Calculated properties

formula & symmetry & functional & remark & ΔEf [eV/atom] \\
\hline
MgHgS2 & I-42d & DFT (PBEsol) & - & -0.79 \\
CaTiSb₂ & R-3m, rhombohedral & vdW-DF & doubtful: it includes the strain energy of another functional's geometry & -0.68 \\